DFT results

Within DFT-r2SCAN, Zn2SnO4 (P4122) with Ce on 3.12% of the Zn sites (7.7×10²⁰ cm⁻³) (periodic array of neutral dopants, site beside 4 O, at the undoped r2SCAN lattice) (remark: the same calculation in HSE06 missed its lab check; the relaxation didn't fully converge) is found to have a spin–orbit coupling (SOC) correction to the optical mass for rigid-band filling of the pure host to the same electron density of 0.0 %.

Be-doped AlP (F-43m, 7.6×10²⁰ cm⁻³, 3.12% of Al sites substituted) (periodic array of neutral dopants, at the undoped r2SCAN lattice) was studied in DFT-r2SCAN (remark: the same calculation in HSE06 missed its lab check), where its Δm*_opt/m*_opt due to SOC (undoped host, rigid bands, same p) equals 5 %.

In-site-doped In₂O₃ (Ia-3) with [Hf]/([Hf] + [In]) = 1.56% (4.8×10²⁰ cm⁻³) (periodic array of neutral dopants, site beside 6 O, at the undoped r2SCAN lattice, site symmetry 2) was studied in DFT-r2SCAN (remark: the same calculation in HSE06 missed its lab check; another form is close in energy, and other methods may prefer it), where its spin–orbit coupling (SOC) correction to the optical mass for rigid-band filling of the pure host to the same electron density equals 0.0 %.